Computed values

| Formula | System | Method | Remark | (+2/+1) charge transition level above the VBM of β-Ga<sub>2</sub>O<sub>3</sub> [eV] |
|---|---|---|---|---|
| (V_O + H) near the interface of β-Ga<sub>2</sub>O<sub>3</sub>(-201) with overlying amorphous SiO<sub>2</sub> | β-Ga<sub>2</sub>O<sub>3</sub>, d = 1.0 Å from interface 1 | TASK | one site in one model; one charge is only metastable; the passivant doesn't stay bonded at the defect; its depth differs with its charge; the same calculation in HSE06 missed its lab check | -0.12 |